Simulation summary

B3LYP gives Zn₈Be₈Ge₁₅WN₃₂ (No. 81) (remark: the magnetic order is undecided) a net magnetic moment μ of 0.03 μB per atom.